Relaxed structures from a DFT study of NH2NH adsorbed on Mo(321) precovered with 9.0 CO per nm²

They can include metastable forms and reference structures, such as a clean host or a free molecule. Learned potentials proposed many of the starting structures, and made any amorphous part.

A slab (C10H3Mo66N2O10), relaxed in rev-vdW-DF2 with the first 30 atoms held:
91
Lattice="9.9571 0 0 -1.9914 11.1768 0 0 0 25" pbc="T T F"
Mo 0 0 6
Mo 7.966 1.863 6
Mo 5.974 3.726 6
Mo 3.983 5.588 6
Mo 1.991 7.451 6
Mo 0 9.314 6
Mo 2.987 0.532 6.841
Mo 0.996 2.395 6.841
Mo 8.961 4.258 6.841
Mo 6.97 6.121 6.841
Mo 4.978 7.983 6.841
Mo 2.987 9.846 6.841
Mo 5.974 1.065 7.683
Mo 3.983 2.927 7.683
Mo 1.991 4.79 7.683
Mo 0 6.653 7.683
Mo 7.966 8.516 7.683
Mo 5.974 10.379 7.683
Mo 8.961 1.597 8.525
Mo 6.97 3.46 8.525
Mo 4.978 5.322 8.525
Mo 2.987 7.185 8.525
Mo 0.996 9.048 8.525
Mo -0.996 10.911 8.525
Mo 3.983 0.266 9.366
Mo 1.991 2.129 9.366
Mo 0 3.992 9.366
Mo 7.966 5.854 9.366
Mo 5.974 7.717 9.366
Mo 3.983 9.58 9.366
Mo 6.98 0.806 10.186
Mo 4.979 2.657 10.192
Mo 2.988 4.514 10.186
Mo 0.998 6.381 10.205
Mo -1 8.246 10.217
Mo 6.972 10.104 10.175
Mo 7.994 3.2 11.042
Mo 6.011 5.047 11.037
Mo 4.016 6.909 11.048
Mo 0.042 1.332 11.089
Mo 2.02 8.778 11.072
Mo 0.023 10.609 11.05
Mo 4.994 9.331 11.828
Mo 2.994 1.835 11.945
Mo 1.032 3.745 11.901
Mo 7.004 7.45 11.892
Mo 2.968 11.17 11.899
Mo -0.985 5.544 11.959
Mo 8.024 0.434 12.661
Mo 6.051 2.318 12.678
Mo 4.057 4.223 12.687
Mo 2.045 6.045 12.693
Mo 0.03 7.873 12.703
Mo 7.991 9.839 12.771
Mo 1.018 1.088 13.486
Mo 4.94 6.656 13.519
Mo 2.909 8.466 13.547
Mo 8.958 2.844 13.652
Mo 6.946 4.78 13.656
Mo 0.933 10.335 13.706
Mo 5.777 9.072 14.349
C 7.398 1.597 14.425
C 5.353 3.528 14.375
Mo 1.945 3.602 14.399
Mo 7.935 7.381 14.398
C -0.759 9.179 14.441
Mo 3.921 10.982 14.39
Mo 3.845 1.93 14.538
Mo -0.106 5.524 14.485
C 1.397 7.363 14.496
C 3.574 5.583 14.57
C -0.128 3.335 15.319
C 2.881 0.16 15.401
O 6.918 1.276 15.569
O 5.02 3.235 15.599
O 3.037 5.068 15.57
O 0.991 6.97 15.625
O -0.981 8.726 15.63
C 5.625 7.683 15.8
C 6.674 10.239 15.767
N 7.22 4.943 15.896
N 8.262 5.93 15.928
C 3.38 9.772 15.942
O 0.632 3.854 16.18
H 7.514 4.044 16.307
O 3.023 0.893 16.37
H 6.385 5.284 16.401
O 7.178 10.869 16.592
O 5.492 7.082 16.809
H 8.499 6.223 16.889
O 3.08 9.211 16.916

A slab (C10H3Mo66N2O10), relaxed in rev-vdW-DF2 with the first 30 atoms held:
91
Lattice="9.9571 0 0 -1.9914 11.1768 0 0 0 25" pbc="T T F"
Mo 0 0 6
Mo 7.966 1.863 6
Mo 5.974 3.726 6
Mo 3.983 5.588 6
Mo 1.991 7.451 6
Mo 0 9.314 6
Mo 2.987 0.532 6.841
Mo 0.996 2.395 6.841
Mo 8.961 4.258 6.841
Mo 6.97 6.121 6.841
Mo 4.978 7.983 6.841
Mo 2.987 9.846 6.841
Mo 5.974 1.065 7.683
Mo 3.983 2.927 7.683
Mo 1.991 4.79 7.683
Mo 0 6.653 7.683
Mo 7.966 8.516 7.683
Mo 5.974 10.379 7.683
Mo 8.961 1.597 8.525
Mo 6.97 3.46 8.525
Mo 4.978 5.322 8.525
Mo 2.987 7.185 8.525
Mo 0.996 9.048 8.525
Mo -0.996 10.911 8.525
Mo 3.983 0.266 9.366
Mo 1.991 2.129 9.366
Mo 0 3.992 9.366
Mo 7.966 5.854 9.366
Mo 5.974 7.717 9.366
Mo 3.983 9.58 9.366
Mo 6.971 0.793 10.189
Mo 4.968 2.672 10.205
Mo 2.984 4.521 10.184
Mo 0.993 6.387 10.189
Mo -0.983 8.243 10.197
Mo 6.974 10.086 10.207
Mo 3.997 6.91 11.012
Mo 0.039 10.635 11.032
Mo 0.049 1.31 11.054
Mo 8.006 3.195 11.066
Mo 5.994 5.042 11.057
Mo 2.029 8.782 11.109
Mo 1.028 3.737 11.84
Mo 4.995 0.003 11.896
Mo 3.039 1.861 11.922
Mo 8.953 5.569 11.938
Mo 6.974 7.402 11.916
Mo 4.99 9.3 11.908
Mo 8.011 0.482 12.657
Mo 6.023 2.336 12.69
Mo 4.04 4.259 12.748
Mo 2.065 6.035 12.713
Mo 0.002 7.892 12.68
Mo 7.97 9.766 12.724
Mo 0.946 0.986 13.538
Mo 8.912 2.876 13.535
Mo 5.035 6.706 13.53
Mo 2.972 8.478 13.549
Mo 6.963 4.667 13.711
Mo 0.978 10.38 13.67
Mo 1.76 3.412 14.343
C 7.32 1.751 14.435
C 5.211 3.634 14.421
Mo -0.143 5.41 14.385
Mo 6.002 9.273 14.435
Mo 3.982 11.006 14.36
Mo 3.852 1.9 14.532
C 1.602 6.988 14.532
Mo 7.908 7.301 14.496
C -0.35 8.94 14.529
C 7.541 11.055 14.585
C 5.671 7.225 15.298
C 3.016 0.046 15.449
O 6.93 1.334 15.575
O 4.969 3.209 15.633
C 0.306 2.983 15.683
O 1.119 6.772 15.655
O -0.795 8.61 15.654
O 7.013 10.694 15.665
C 2.555 4.392 15.949
N 8.383 5.744 15.935
C 3.592 9.686 15.854
N 7.323 4.772 15.955
O 6.407 7.854 16.128
O 3.179 0.727 16.434
H 7.64 3.878 16.369
H 6.508 5.107 16.491
O -0.365 2.774 16.639
O 3.387 9.024 16.795
O 2.946 4.905 16.904
H 8.674 6.024 16.884

A slab (C10H3Mo66N2O10), relaxed in rev-vdW-DF2 with the first 30 atoms held:
91
Lattice="9.9571 0 0 -1.9914 11.1768 0 0 0 25" pbc="T T F"
Mo 0 0 6
Mo 7.966 1.863 6
Mo 5.974 3.726 6
Mo 3.983 5.588 6
Mo 1.991 7.451 6
Mo 0 9.314 6
Mo 2.987 0.532 6.841
Mo 0.996 2.395 6.841
Mo 8.961 4.258 6.841
Mo 6.97 6.121 6.841
Mo 4.978 7.983 6.841
Mo 2.987 9.846 6.841
Mo 5.974 1.065 7.683
Mo 3.983 2.927 7.683
Mo 1.991 4.79 7.683
Mo 0 6.653 7.683
Mo 7.966 8.516 7.683
Mo 5.974 10.379 7.683
Mo 8.961 1.597 8.525
Mo 6.97 3.46 8.525
Mo 4.978 5.322 8.525
Mo 2.987 7.185 8.525
Mo 0.996 9.048 8.525
Mo -0.996 10.911 8.525
Mo 3.983 0.266 9.366
Mo 1.991 2.129 9.366
Mo 0 3.992 9.366
Mo 7.966 5.854 9.366
Mo 5.974 7.717 9.366
Mo 3.983 9.58 9.366
Mo 6.971 0.788 10.189
Mo 4.964 2.675 10.203
Mo 2.981 4.533 10.206
Mo 0.998 6.381 10.191
Mo -0.978 8.246 10.196
Mo 6.987 10.084 10.198
Mo 0.053 1.311 11.048
Mo 3.995 6.904 11.014
Mo 0.044 10.633 11.039
Mo 8.001 3.196 11.051
Mo 5.989 5.046 11.057
Mo 2.033 8.775 11.108
Mo 1.039 3.724 11.825
Mo 4.996 0.017 11.895
Mo 3.039 1.858 11.922
Mo -0.989 5.568 11.936
Mo 6.974 7.402 11.916
Mo 4.979 9.292 11.919
Mo 8.014 0.484 12.647
Mo 6.022 2.344 12.686
Mo -0.003 7.897 12.685
Mo 7.958 9.771 12.724
Mo 4.032 4.256 12.757
Mo 2.052 6.078 12.84
Mo 0.959 0.989 13.54
Mo 8.915 2.88 13.506
Mo 3.043 8.545 13.499
Mo 5.053 6.71 13.551
Mo 6.926 4.671 13.698
Mo 1.01 10.35 13.676
Mo -0.202 5.268 14.312
C 7.363 1.758 14.437
Mo 1.766 3.373 14.37
C 5.213 3.629 14.431
Mo 4.039 11.043 14.373
Mo 3.873 1.881 14.527
Mo 7.951 7.268 14.496
Mo 6.046 9.279 14.453
C -0.177 8.815 14.587
C 7.648 10.989 14.632
C 1.929 6.691 14.76
C 5.729 7.231 15.303
C 3.065 0.017 15.454
O 6.968 1.362 15.585
O 4.967 3.205 15.641
C 0.265 2.929 15.657
O -0.657 8.479 15.691
O 7.078 10.685 15.701
N 7.326 4.755 15.945
N 8.414 5.7 15.917
O 1.834 7.003 15.898
C 3.78 9.788 15.95
C 2.472 4.128 16.134
O 6.484 7.855 16.126
O 3.231 0.702 16.435
H 7.623 3.851 16.352
H 6.529 5.111 16.494
O -0.393 2.713 16.623
H 8.72 5.962 16.867
O 3.656 9.192 16.942
O 2.764 4.504 17.184

A slab (C10H3Mo66N2O10), relaxed in rev-vdW-DF2 with the first 30 atoms held:
91
Lattice="9.9571 0 0 -1.9914 11.1768 0 0 0 25" pbc="T T F"
Mo 0 0 6
Mo 7.966 1.863 6
Mo 5.974 3.726 6
Mo 3.983 5.588 6
Mo 1.991 7.451 6
Mo 0 9.314 6
Mo 2.987 0.532 6.841
Mo 0.996 2.395 6.841
Mo 8.961 4.258 6.841
Mo 6.97 6.121 6.841
Mo 4.978 7.983 6.841
Mo 2.987 9.846 6.841
Mo 5.974 1.065 7.683
Mo 3.983 2.927 7.683
Mo 1.991 4.79 7.683
Mo 0 6.653 7.683
Mo 7.966 8.516 7.683
Mo 5.974 10.379 7.683
Mo 8.961 1.597 8.525
Mo 6.97 3.46 8.525
Mo 4.978 5.322 8.525
Mo 2.987 7.185 8.525
Mo 0.996 9.048 8.525
Mo -0.996 10.911 8.525
Mo 3.983 0.266 9.366
Mo 1.991 2.129 9.366
Mo 0 3.992 9.366
Mo 7.966 5.854 9.366
Mo 5.974 7.717 9.366
Mo 3.983 9.58 9.366
Mo 6.961 0.806 10.168
Mo 4.969 2.677 10.189
Mo 2.986 4.518 10.189
Mo 1.005 6.361 10.212
Mo -0.988 8.229 10.201
Mo 6.975 10.108 10.167
Mo 0.03 1.336 11.035
Mo 7.987 3.206 11.034
Mo 6.001 5.046 11.053
Mo 4.013 6.905 11.059
Mo 2.044 8.762 11.067
Mo 0.047 10.632 11.096
Mo 4.983 0.008 11.871
Mo 3.014 1.856 11.927
Mo 1.015 3.7 11.929
Mo 7 7.446 11.886
Mo 5.012 9.341 11.858
Mo 8.963 5.536 11.967
Mo 8.086 0.46 12.67
Mo 6.076 2.321 12.681
Mo 4.03 4.206 12.729
Mo 2.049 6.032 12.713
Mo 0.069 7.853 12.698
Mo 8.049 9.783 12.669
Mo 4.939 6.712 13.551
Mo 2.958 8.484 13.574
Mo 0.955 10.292 13.567
Mo 1.065 1.042 13.726
Mo 8.929 2.917 13.661
Mo 6.897 4.787 13.674
Mo 3.779 11.027 14.334
C 7.319 1.637 14.405
C 5.288 3.493 14.378
Mo 1.823 3.602 14.397
Mo 7.924 7.38 14.362
C -0.693 9.135 14.385
Mo 5.888 9.162 14.379
C 7.287 11.03 14.419
Mo 3.9 1.798 14.503
Mo -0.118 5.553 14.536
C 1.446 7.35 14.512
C 3.631 5.587 14.627
C -0.226 3.423 15.348
C 2.052 0.995 15.434
O 6.936 1.24 15.546
O 5.004 3.138 15.602
O 3.058 5.038 15.576
O 1.011 6.991 15.642
O -0.988 8.793 15.582
O 6.95 10.598 15.565
C 5.567 7.811 15.838
N 7.157 5.002 15.918
N 8.205 5.987 15.938
C 2.955 9.964 15.859
O 0.538 3.959 16.199
O 2.842 1.119 16.37
H 7.44 4.11 16.353
H 6.322 5.361 16.409
O 5.409 7.199 16.835
O 2.532 9.473 16.826
H 8.423 6.307 16.895

A slab (C10Mo66O10), relaxed in rev-vdW-DF2 with the first 30 atoms held:
86
Lattice="9.9571 0 0 -1.9914 11.1768 0 0 0 25" pbc="T T F"
Mo 0 0 6
Mo 7.966 1.863 6
Mo 5.974 3.726 6
Mo 3.983 5.588 6
Mo 1.991 7.451 6
Mo 0 9.314 6
Mo 2.987 0.532 6.841
Mo 0.996 2.395 6.841
Mo 8.961 4.258 6.841
Mo 6.97 6.121 6.841
Mo 4.978 7.983 6.841
Mo 2.987 9.846 6.841
Mo 5.974 1.065 7.683
Mo 3.983 2.927 7.683
Mo 1.991 4.79 7.683
Mo 0 6.653 7.683
Mo 7.966 8.516 7.683
Mo 5.974 10.379 7.683
Mo 8.961 1.597 8.525
Mo 6.97 3.46 8.525
Mo 4.978 5.322 8.525
Mo 2.987 7.185 8.525
Mo 0.996 9.048 8.525
Mo -0.996 10.911 8.525
Mo 3.983 0.266 9.366
Mo 1.991 2.129 9.366
Mo 0 3.992 9.366
Mo 7.966 5.854 9.366
Mo 5.974 7.717 9.366
Mo 3.983 9.58 9.366
Mo 6.958 0.804 10.173
Mo 4.967 2.676 10.191
Mo 2.992 4.519 10.196
Mo 1.006 6.362 10.211
Mo -0.987 8.237 10.181
Mo 6.97 10.111 10.17
Mo 0.028 1.328 11.04
Mo 7.99 3.186 11.022
Mo 6.016 5.046 11.104
Mo 4.019 6.91 11.066
Mo 2.041 8.763 11.066
Mo 0.042 10.641 11.092
Mo 4.986 0.005 11.868
Mo 3.009 1.852 11.94
Mo 1.003 3.676 11.934
Mo -0.984 5.545 11.934
Mo 7.006 7.464 11.883
Mo 5.015 9.342 11.865
Mo 8.099 0.459 12.692
Mo 6.054 2.307 12.691
Mo 3.988 4.207 12.724
Mo 2.004 6.026 12.727
Mo 0.059 7.907 12.664
Mo 8.048 9.777 12.662
Mo 6.893 4.814 13.563
Mo 4.933 6.679 13.587
Mo 2.96 8.474 13.558
Mo 0.963 10.316 13.591
Mo 8.901 2.947 13.665
Mo 1.046 1.027 13.75
Mo 7.911 7.31 14.304
Mo 3.773 11.011 14.334
C 7.299 1.619 14.413
C 5.312 3.525 14.388
Mo 1.78 3.604 14.408
C -0.681 9.206 14.407
Mo 5.859 9.154 14.386
C 7.273 11.017 14.438
Mo 3.878 1.852 14.513
Mo -0.114 5.641 14.499
C 1.407 7.425 14.482
C 3.545 5.574 14.603
C -0.36 3.568 15.356
C 1.989 1.143 15.482
O -1.067 8.764 15.535
O 6.909 1.229 15.55
O 5.017 3.19 15.601
O 2.984 5.044 15.574
O 0.976 7.028 15.612
O 6.924 10.572 15.576
C 2.769 10.072 15.833
C 5.326 7.94 15.934
O 0.364 4.15 16.201
O 2.769 1.295 16.416
O 2.264 9.633 16.786
O 5.047 7.414 16.933
